Computed values

LaZn₃P₃ in No. 194 | DFT-r2SCAN | m_h (∥ ab): 0.43 m0 | hole effective mass along the c axis: 1.0 m0
AgCdScCl₆ in No. 163 | r2SCAN+rVV10 shifted to the HSE06 gap | static index of refraction (electronic only): 1.89 | high-frequency dielectric constant: 3.59 | n(589 nm): 1.94 | double refraction at long wavelengths: 0.017 | birefringence (λ = 589 nm): 0.017 | Abbe number (ν_d): 28
Nd(NO₃)(SO₄)·3H₂O in No. 11 | r2SCAN+rVV10 | b-axis electron effective mass: 2.6 m0 | electron effective mass along a: 6.8 m0
CsK₂OsBr₈ in No. 10 | DFT-HSE06 | computed energy gap: 0.00 eV
Ag₃BeF₅ in No. 140 | DFT-r2SCAN | conduction-band effective mass: 0.47 m0
Cs2UCl4F2 in P-1 | DFT-HSE06 | maximum magnitude of the atomic-sphere moment μ(U): 1.60 μ_B
Y₃TiPd₁₂ in No. 123 | DFT-r2SCAN | unscreened plasma frequency: 3.64 eV | root-mean-square Fermi velocity: 5.26 ×10⁵ m/s | figure of merit ρ_0λ: 21.8 ×10⁻¹⁶ Ω m² | lowest plasma frequency ω_p: 3.52 eV | ħω_p (max): 3.69 eV | product of resistivity and electron mean free path along the most favourable axis: 20.6 ×10⁻¹⁶ Ω m²
VIr3 in Pmmn | DFT-r2SCAN | electron occupation of the 3d subshell per vanadium atom: 3.9 | occupied V 3d band centre relative to E_F: -2.40 eV | electron occupation of the 5d subshell per iridium atom: 7.8 | occupied Ir 5d band centre relative to E_F: -3.91 eV
VMn₂Ga₅ in No. 139 | DFT-r2SCAN | zz component of the V electric-field-gradient tensor in its principal axis system: 1.76 ×10²¹ V/m² | asymmetry parameter of the electric field gradient at V: 0.00 | magnitude of C_Q(V): 2.22 MHz | highest V NQR frequency: 0.475 MHz | zz component of the Mn electric-field-gradient tensor in its principal axis system: 4.49 ×10²¹ V/m² | asymmetry parameter of the electric field gradient at Mn: 0.00
InGaTiF₆ in No. 5 | r2SCAN+U | in-plane electron mass: 12 m0 | electron DOS effective mass: 12 m0 | effective density of states in the conduction band at room temperature: 1.1e+21 per cm³ | energy offset of the second conduction band from the first: 0.00 eV | valence-band hole effective mass: 1.7 m0 | hole effective mass parallel to the layers: 1.6 m0
Mn₂O₃F in No. 74 | r2SCAN+U | NN Mn–O separation: 1.87 Å | NN Mn–F separation: 1.94 Å
Sr2AgSi in R3m | r2SCAN+rVV10 | mean ε2 over 800–2500 nm (interband only, no Drude term): 18
Na₃Ba₇Pt₂ in No. 65 | DFT-r2SCAN | ε_2^inter(0.5 eV): 42 | ε_2^inter(0.75 eV): 27 | ε_2^inter(1 eV): 24 | ε_2^inter(1.25 eV): 17 | ε_2^inter(1.5 eV): 13 | ε_2^inter(2 eV): 4.4
AlSiSe in No. 166 | r2SCAN with spin–orbit coupling | spin splitting ΔE_VB: 0.00 meV | valence-band spin-splitting coefficient α: 0.00 eV Å | conduction-band spin splitting: 0.00 meV | coefficient α of the linear-in-k spin splitting in the conduction band: 0.00 eV Å
CaHf(AsO4)2 in I-4m2 | DFT-r2SCAN | elastic shear modulus: 69.4 GPa | Young's modulus (Y): 181 GPa | Poisson's ratio: 0.30 | theoretical density: 5.61 g/cm^3 | bulk modulus −V(∂P/∂V): 149 GPa | universal anisotropy index A^U: 1.7
Gd₄SiCl₆ in No. 55 | r2SCAN+rVV10 | NN Gd–Si separation: 2.72 Å | NN Gd–Cl separation: 2.77 Å